Q: What does r2SCAN+U give for CrWF6 [R-3]?
A: The Cr 3d electron count per atom (filled states) is 3.8, the chromium 3d band centre (filled states only, valence band top at zero) is -3.48 eV, the W 5d electron count per atom (filled states) is 3.7, the tungsten 5d band centre (filled states only, valence band top at zero) is -2.38 eV, the F 2p electron count per atom (filled states) is 5.6 and the fluorine 2p band centre (filled states only, valence band top at zero) is -5.37 eV.

Task: estimate the r2SCAN result for La4Ni3Cu [Pmm2].
Answer: average Bader volume per La atom 24.7 Å³, average Bader volume per Ni atom 21.9 Å³ and average Bader volume per Cu atom 22.2 Å³

Task: estimate the r2SCAN + SOC result for Mn2Pd3Sb [P-3m1].
Answer: MAE per unit volume 0.0085 MJ/m³, magnetic anisotropy energy (MAE) 0.0026 meV per magnetic atom and spin magnetisation 0.53 T

Task: estimate the r2SCAN result for Na3U3SnS8 [R-3m].
Answer: E_form -1.6 eV atom⁻¹